First-principles data

r²SCAN+rVV10 run on wurtzite AlN with Ca on 16.7% of the cation sites and Ge on 16.7% of the cation sites, stress-free, one quasi-random Al32Ca8Ge8N48 cell (remark: the same calculation in HSE06 missed its lab check) finished: computed E_gap (counting any defect levels) = 2.10 eV
PBE0-D3(BJ)//ωB97X-D3(BJ) run on prereactive complex in the gas-phase abstraction reaction of F atoms with AlH(CH3)2 forming AlH(CH2)(CH3) and HF, S = 1/2 (remark: not checked against measurements) finished: ΔH(298 K) relative to separated reactants = -343.2 kJ/mol
RPBE//r²SCAN+rVV10 run on hexagonal La2O3(0001) with no adsorbates, etch step *OH + *OH → *O + H2O(g) (H2O forming from OH and a neighbouring OH; once the site has reacted with 2 HCl), 1.20 nm² slab model (remark: not checked against measurements; other bonds change too; the initial surface may have a lower form) finished: energy of reaction to form the isolated products = 0.79 eV, reaction energy, products adsorbed (before desorption) = 0.48 eV
HSE run on BN [F-43m], N on B's site, charge +1, spin 1/2, about C3v symmetry, nucleus: B with 4 N at 1.55 to 1.57 Å, 2.8 Å from the atom with the most spin, mean of 3 alike (remark: in a test radical the isotropic part was over 25% off the all-electron value) finished: smallest-magnitude ¹¹B A-tensor principal component = -0.57 MHz, middle ¹¹B hyperfine tensor eigenvalue (ordered by magnitude) = -0.80 MHz, largest-magnitude principal value of the ¹¹B hyperfine tensor = 1.77 MHz, part of the ¹¹B hyperfine constant a_iso due to core-electron spin polarization = 0.09 MHz
DD-r²SCAN run on diamond cubic silicon, Sn(Si)–C(i), spin state with total moment 0 μB for defect charge 0 and 1 μB for defect charge -1 (remark: such values missed their lab check) finished: E_rel (q = 0, from the q = -1 geometry) = 0.10 eV, SHR in charge state 0, from the geometry of charge state -1 = 4.7, ħΩ (charge 0, 0/-1 configuration coordinate) = 22 meV, E_rel (q = -1, from the q = 0 geometry) = 0.08 eV, SHR in charge state -1, from the geometry of charge state 0 = 4.2, ħΩ (charge -1, 0/-1 configuration coordinate) = 20 meV
DD-PBE0 on HSE06 geometries run on wurtzite GaN [P63mc], Li on Ga's site next to P on N's site, charge -1, spin 1/2, about C3v symmetry, nucleus: Ga with 3 N at 1.93 to 1.95 Å and 1 P at 2.24 Å, 2.24 Å from the atom with the most spin, mean of 3 alike finished: ⁶⁹Ga quadrupolar coupling constant CQ = -6.95 MHz, local spin population from Voronoi analysis = 0.017 electrons
r²SCAN with HSE06 band edges run on MgO2Zn [Pmc21, orthorhombic], Co(Mg) defect, ordered compound, μi set to the pure elements (remark: not checked against measurements) finished: energy of defect formation with the Fermi level at the gap centre = 3.47 eV, equilibrium charge state for a mid-gap Fermi level = 1 e
rev-vdW-DF2//r²SCAN+rVV10 run on GaF3(01-12) with a single GaF3 unit added, reaction Ga(HCOO)* + F* + HCOOH(g) → Ga(HCOO)2* + HF(g) at the added Ga atom (originally bonded to 6 F), A = 2.01 nm² per surface cell (remark: not checked against measurements; a state may be metastable) finished: energy change on ligand uptake = -0.55 eV
HSE06-D3(BJ)//r²SCAN+rVV10 run on clean Y2O3(111) surface of the bixbyite phase, reaction Y(dmae)* + Hdmae(g) → Y(dmae)2* + H* (on O) (dmae = 2-dimethylaminoethoxide) at a top Y atom (originally bonded to 5 O), A = 1.94 nm² per surface cell (remark: not checked against measurements; a state may be metastable) finished: energy change on ligand uptake = -2.16 eV
r²SCAN run on a-In-Zn-O (cation ratio In:Zn = 1:2), O atom (bonded to 4 Zn; 3.15 Å from the defect) at an O vacancy (charge 0; the missing O was bonded to 1 In and 3 Zn; nearest metals Zn at 1.7 Å, In at 2.4 Å, Zn at 2.4 Å, Zn at 2.7 Å and Zn at 3.0 Å) (remark: such values missed their lab check; a learned potential made the glass) finished: ¹⁷O QCC (C_Q) = 1.68 MHz, electric field gradient asymmetry parameter = 0.64
RPBE on r²SCAN geometries run on fluorinated monoclinic HfO2(-111), with 18.3 F per nm², one impact of a neutral 25 eV Cl atom, incident along the normal, aimed at a point 0.1 Å from the highest Hf atom, on a line that passes 0.54 Å from F 1.8 Å above the top and 0.10 Å from Hf at the top, slab at 0 K (remark: not checked against measurements; one trajectory, not a mean) finished: permanent energy change from the Cl impact (relaxed slab with the Cl and any ejected species at rest, vs. untouched slab and free projectile) = 2.92 eV
RPBE run on perfect crystal of C11b MoSi2, T = 0 K, pulled ⊥ (101), fixed transverse lattice, no shear, minimal cell (no slip possible), σ > 0 in tension finished: tensile stress at 0% strain = 0.2 GPa, tensile stress at 3% strain = 11.2 GPa, tensile stress at 6% strain = 20.1 GPa, tensile stress at 9% strain = 27.0 GPa, tensile stress at 12% strain = 32.1 GPa, tensile stress at 15% strain = 35.5 GPa
r²SCAN run on oxygen vacancy with F added, close to the interface between Al2O3 and As-terminated In0.5Ga0.5As(001), 2.8 Å inside the amorphous Al2O3 layer from interface 1, the top As-terminated (001) In0.5Ga0.5As face (remark: one site in one model; shallow levels aren't counted) finished: thermodynamically stable charge state for all Fermi levels in the In0.5Ga0.5As gap = 1 e
r²SCAN+rVV10 on rev-vdW-DF2 geometries run on bare (110) surface of RuO2, ordered monolayer of the phosphonic acid C6H7O3P (R-PO(OH)2 → RPO3H* + H*, R = phenyl, H* on a surface anion), grafting density 3.4 molecules/nm², 2 per simulation cell (remark: not checked against measurements; r2SCAN+rVV10's magnetism here may be an artefact) finished: work function of the bare surface = 5.62 eV
r²SCAN on HSE06 geometries run on rutile tin dioxide, Mn(Sn) defect, charge +1, spin 2, about C2v symmetry, nucleus: Sn with 6 O at 2.05 to 2.11 Å, 3.7 Å from the atom with the most spin, mean of 4 alike (remark: the isotropic part lacks core polarization) finished: isotropic component of the tin-119 hyperfine tensor = -9.96 MHz, anisotropic part (A∥ − a)/2 of the ¹¹⁹Sn hyperfine interaction = -0.61 MHz
rev-vdW-DF2 run on fluorinated wurtzite ZnO(10-10), with 11.9 F per nm², band of the antisymmetric Zn-F stretch of F bonded to three Zn (mixed with the skeletal bend at Zn bonded to four F and O; skeletal bend at Zn bonded to two F and two O; 10 modes per cell), A_cell = 1.3 nm² finished: d_avg of the bonds involved in the stretching mode = 2.031 Å
LAK on r²SCAN geometries run on a-In-Zn-O (cation ratio In:Zn = 5:1), O atom (bonded to 3 In and 1 Zn; 3.12 Å from the defect) at an O vacancy (charge 0; the missing O was bonded to 4 In; nearest metals In at 1.9 Å, In at 2.3 Å, In at 2.5 Å, In at 2.7 Å and Zn at 3.1 Å) (remark: such values missed their lab check; a learned potential made the glass; it may ionize in a larger cell) finished: ¹⁷O QCC (C_Q) = 3.55 MHz
r²SCAN on HSE06 geometries run on 4H-SiC [P63mc], vanadium (V, which isn't a vacancy) on Si's site next to interstitial C, 4H polytype, charge 0, spin 1/2, on the quasi-cubic site of Si, about Cs symmetry, nucleus: C with 3 Si at 1.85 to 1.86 Å and 1 V at 1.97 Å, 1.97 Å from the atom with the most spin, mean of 2 alike finished: local spin population from Voronoi analysis = 0.004 electrons
ωB97M-V/SMD//B3LYP-D4 run on aqueous In-O scission with H2O2 as the etching species (no O-O cleavage, In(OH)F(H2O)-OIn(OH)2(H2O) cluster for In2O3), 3 additional explicit water molecules, 1 M etchant, pathway in which the metal first binds the incoming group (remark: this method missed its lab check; includes the metal's uptake of water; the metal may hold too few waters; forms with a further bridge, which can be much lower, were left out) finished: electronic energy of the entrance-channel complex relative to the separated-reactant asymptote = -132.4 kJ/mol, ΔE_elec of TS1 (In-O formation) vs. separated reactants = -110.7 kJ/mol, electronic energy of the intermediate (bond intact, new non-water ligand on the metal) relative to separated reactants = -127.1 kJ/mol, electronic energy of TS2 (In-O bond cleavage) relative to the separated reactants = -84.3 kJ/mol, electronic energy ΔE of the product complex referenced to the free reactants = -101.4 kJ/mol
HISS run on O vacancy in the near-interface region of SiO2 on polar-face Al0.25Ga0.75N, 5.8 Å from the N-face Al0.25Ga0.75N (000-1) interface (interface 2) into the amorphous SiO2, bonded to 2 Si (remark: one site in one model; shallow levels aren't counted; a nearby site is lower; a lower state of another sort isn't counted) finished: energetically favoured charge state with EF at the top of the Al0.25Ga0.75N valence band = 2 e, stable defect charge state at EF = EC of Al0.25Ga0.75N = 0.00 e
r²SCAN on r²SCAN+rVV10 geometries run on bare InP(110), intact adsorbed HfCp(NMe2)3, coverage 0.68 per nm² finished: adsorbate-induced vacuum level shift relative to the adsorbate-free surface = -1.14 eV
r²SCAN run on zinc-blende aluminum arsenide [F-43m, cubic], Mn(i) diffusion, path: the lowest for long-range travel, charge +2 (remark: not checked against measurements) finished: lowest principal value of the migration dipole tensor, P_saddle − ⟨P_ground⟩ with the ground state averaged over its orientations (positive when it dilates the lattice) = 0.0 eV, intermediate principal component of the activation elastic dipole, saddle point minus orientation-averaged ground state (positive if it expands the crystal) = 2.7 eV, largest eigenvalue of ΔPij = Pij(saddle) − ⟨Pij(ground state)⟩ averaged over orientations (positive for lattice expansion) = 2.7 eV
HSE06 ΔSCF on r²SCAN+rVV10 geometries run on pristine β-Si3N4(0001), N atom (bonded to 2 C and Si, and to Si of the surface; N-C 1.51 to 1.52 Å, N-Si 1.93 Å, N-surface Si 1.86 Å) of intact adsorbed SiH2(NEt2)2, 0.67 nm⁻² coverage (remark: its lab check passed, but had no case like this; the surface is metastable, as it has a lower form; partly dissociated, with a bond stretched by over 18%; at best metastable, as a reacted form is lower) finished: N 1s BE (vs. E_vac of the adsorbate-free surface, one-point calibration to experiment) = 405.24 eV, ΔEB(N 1s) relative to the substrate line = 2.58 eV
PW6B95-D3(BJ)//ωB97X-D3(BJ) run on the gas-phase protolysis MoCl4 + PH3 → Mo(PH2)Cl3 + HCl (remark: the same calculation in ωB97M-V missed its lab check on transition metals' reaction enthalpies) finished: molar reaction enthalpy ΔrH at T = 298 K = 63.3 kJ/mol
r²SCAN run on wurtzite ZnO with Na on 8.33% of the cation sites and Ga on 8.33% of the cation sites, stress-free, one quasi-random Zn40Na4Ga4O48 cell, lowest unconstrained path found for polarization reversal in 48 formula units (remark: not checked against measurements) finished: energy barrier for polarization reversal = 49.3 meV per formula unit
GGA-PBEsol run on monoclinic (P21/c) ZrO2 with Al on 3.12% of the cation sites and H on 1.56% of the anion sites, stress-free, one quasi-random Zr31AlO63H cell (remark: not checked against measurements) finished: average high-frequency dielectric constant ε∞ = 5.25
RPBE run on Ti diffusion along the Σ5 (210)[001] symmetric tilt grain boundary in fcc Cu (remark: the same calculation in r2SCAN missed its lab check; may depend on the cell's width) finished: minimum activation energy over directions, referenced to bulk diffusion = -0.77 eV, activation energy in the easiest direction minus the bulk value, plus the segregation energy = -1.06 eV
optB88-vdW on rev-vdW-DF2 geometries run on bare Ta(110), ordered monolayer of the phosphonic acid C6H2F5O3P (R-PO(OH)2 → RPO3H* + ½ H2, R = pentafluorophenyl), 4.35 molecules per nm², 2 per cell (remark: this kind of calculation missed its lab check; such changes were mostly too negative; noisy by about 0.05 eV) finished: work function shift relative to the uncoated surface = -1.06 eV
transition-state theory on rev-vdW-DF2//r²SCAN+rVV10 run on clean Pd(111), reaction WCl5 → WCl4* + Cl* (dissociative adsorption), lateral cell area of 1.05 nm² (remark: r2SCAN+rVV10 missed its lab check on barriers; its electronic state is in doubt) finished: log10 of the rate constant in s⁻¹ from the adsorbed state at 100 °C = 11.3, log10 of the rate constant in s⁻¹ from the adsorbed state at 200 °C = 11.6, log10 of the rate constant in s⁻¹ from the adsorbed state at 300 °C = 11.8, log10 of the rate constant in s⁻¹ from the adsorbed state at 400 °C = 12.0
r²SCAN run on a-In–Ga–Zn–O with cation ratio In:Ga:Zn = 3:2:1, Ga atom (bonded to 4 O; 3.83 Å from the defect) at interstitial H (charge -1; as a hydroxyl; nearest metals In at 2.5 Å, In at 2.6 Å, Ga at 2.6 Å, In at 2.6 Å and In at 2.8 Å) (remark: such values missed their lab check; a learned potential made the glass; it may ionize in a larger cell; metals trap two of the electrons, and in HSE06 such forms are almost never as stable as charge +1) finished: ⁷¹Ga quadrupole coupling C_Q (eQV_zz/h) = 22.4 MHz, electric field gradient asymmetry parameter = 0.22
r²SCAN run on a-In–Ga–Zn–O with cation ratio In:Ga:Zn = 4:1:1, O atom (bonded to 2 In, 1 Ga and 1 Zn at 1.94 to 2.22 Å), melt-quench model no. 7, without defects (remark: such values missed their lab check; a learned potential made the glass; the sign means little, as η is near 1) finished: ¹⁷O QCC (C_Q) = 2.84 MHz, electric field gradient asymmetry parameter = 0.98
r²SCAN molecular dynamics run on a-InGaZnO4 with OH (reconstructed) + 6.9 HF nm⁻², recoil ejection of GaF2 from the surface, one run with GaF2 recoiling as a unit at an initial 11.92 eV along the outward normal, bound to the surface by 2 Ga–O bonds, its Ga starting 1.08 Å below the uppermost atom, 1.16 nm² supercell at 0 K (remark: a learned potential made the glass) finished: Δr_max of the slab atoms as the ejected GaF2 comes clear = 1.05 Å